As2Be2Cu (P-3m1) | PW91 (remark: doubtful: it includes the strain energy of another functional's geometry) | heat of formation: 0.07 eV atom⁻¹
I2P2SbTa (P-6m2) | rev-vdW-DF2 (remark: doubtful: it includes the strain energy of another functional's geometry) | heat of formation: -0.20 eV atom⁻¹
rock-salt VN (Fm-3m) | r2SCAN (remark: doubtful: it includes the strain energy of another functional's geometry) | heat of formation: -1.16 eV atom⁻¹ [observed: formation enthalpy = -217.2 kJ/mol (298 K)]
Be4CuZn (F-43m) | PBE | heat of formation: -0.07 eV atom⁻¹
Cd2HgSeTe2 (Imm2) | PET-MAD-S 1.6+D3(BJ) (machine-learned potential) | heat of formation: -0.46 eV atom⁻¹
thallium thiogallate (TlGaS2) (P-6m2) | PBE+D3(BJ) | heat of formation: -0.43 eV atom⁻¹
Ag4AuIn3 (P-6m2) | PET-OMat-S (machine-learned potential) | heat of formation: 0.03 eV atom⁻¹
B8CrMo (C2/m) | LDA (remark: doubtful: it includes the strain energy of another functional's geometry) | heat of formation: -0.25 eV atom⁻¹